Simulation summary

OFR2 gives tetragonal AlGaNi2Sr (space group No. 119) a calculated bandgap of 0.0 eV.

DFT-PBEsol gives Pb3P4 (space group P-43m) a calculated bandgap of 0.0 eV.

HSE03 predicts that tetragonal CuCoO4 (space group No. 109) (at p = 4 GPa) has a calculated bandgap of 0.0 eV.

DFT-PBEsol gives MnRe2O8 (space group P-3m1) (+1.5% biaxial strain in the (0001) plane, other dimensions held) (remark: not the ground state) a calculated bandgap of 1.7 eV.

DFT (r2SCAN) predicts that orthorhombic Mn4NbTi3 (space group No. 47) (+2.25% shear, axes [010] and [100]) has a calculated bandgap of 0.0 eV.

DFT (r2SCAN) gives tetragonal digallium tritelluride (space group No. 109) (keeping the Al2Te3 lattice) a calculated bandgap of 1.3 eV. Experiment gives unstrained Ga2Te3 (sphalerite, F-43m) a band gap of 1.35 eV (298 K).

hybrid DFT (HSE06) predicts that tetragonal SnAu5Mg (space group No. 123) has a calculated bandgap of 0.0 eV.

DFT (r2SCAN) gives tetragonal In2CuAgS4 (space group No. 121) a calculated bandgap of 0.3 eV.

hybrid DFT (HSE06) gives rhombohedral Zn5Hg2S5Se2 (space group No. 160) a calculated bandgap of 1.7 eV.

GW (G0W0@r²SCAN) gives monoclinic HgMnF2 (space group No. 12) (+1% (001) biaxial strain) a calculated bandgap of 1.5 eV.

hybrid DFT (HSE06) predicts that In2Ga2N3As (space group R3m) has a calculated bandgap of 0.0 eV.

B1WC predicts that RaAs2O6 (space group P-31m) has a calculated bandgap of 5.0 eV.

evGW@r²SCAN predicts that orthorhombic BaSi2 (space group Pnma) (+3.6% biaxial strain in the (100) plane) has a calculated bandgap of 1.6 eV. Measurements on unstrained BaSi2 (Pnma) find a band gap of 1.3 eV.

rev-vdW-DF2 gives 3R-tungsten disulphide (ε = +1.5% along [1-100], all other strain components zero) a calculated bandgap of 1.0 eV. In experiments on unstrained WS2 (3R, R3m), the optical gap is 2.07 eV.

DFT (r2SCAN) gives orthorhombic PtMo3B4 (space group No. 47) a calculated bandgap of 0.0 eV.

GW (G0W0@r²SCAN) gives rhombohedral Hg3Mg2SSe4 (space group No. 160) a calculated bandgap of 0.5 eV.

DFT-PBEsol predicts that cubic Ag3Mo4O12 (space group No. 204) has a calculated bandgap of 0.0 eV.

PBEsol+DMFT predicts that MoAl12 (space group Im-3) has a calculated bandgap of 0.0 eV.

TASK predicts that rhombohedral CaFr4P2 (space group No. 166) has a calculated bandgap of 1.0 eV.

DFT-PBEsol gives tetragonal LiMgSrSi2 (space group No. 131) a calculated bandgap of 0.0 eV.

DFT-PBEsol predicts that wurtzite InN (space group P63mc) (+0.75% biaxial strain in the (0001) plane) has a calculated bandgap of 0.0 eV. When unstrained InN (P63mc) is measured, the band gap is 0.7 eV (approximate).

DSH predicts that orthorhombic AlIn3ScN5 (space group No. 44) (+2% (001) biaxial strain) has a calculated bandgap of 1.8 eV.

hybrid DFT (HSE06) gives monoclinic In3AuCo2Ni4 (space group No. 6) (+1.5% biaxial (001) strain at constant perpendicular cell length) a calculated bandgap of 0.0 eV.

DFT (r2SCAN) predicts that R-niobia (-1% (010) biaxial strain) has a calculated bandgap of 2.6 eV. Measurements on unstrained Nb2O5 (phase not stated) find a band gap of 3.4 eV (approximate).